First-principles data

[DFT (r2SCAN)] tetragonal Ir2PrGe2 in No. 129: r.m.s. amplitude of thermal vibration of Pr along the c-axis at T = 298 K = 0.077 angstrom, rms vibrational amplitude of praseodymium in a direction perpendicular to c at 298 K = 0.081 angstrom, r.m.s. amplitude of thermal vibration of Ir along the c-axis at T = 298 K = 0.070 angstrom, rms vibrational amplitude of iridium in a direction perpendicular to c at 298 K = 0.073 angstrom, r.m.s. amplitude of thermal vibration of Ge along the c-axis at T = 298 K = 0.077 angstrom, rms vibrational amplitude of germanium in a direction perpendicular to c at 298 K = 0.075 angstrom
[DFT (r2SCAN)] triclinic Ba2PN3 in No. 2, T = 300 K: heat-carrier mean free path (median) = 13 nm, median group velocity vg of the heat carriers = 2.4 km s⁻¹, median relaxation time of heat-carrying phonons = 4.9 ps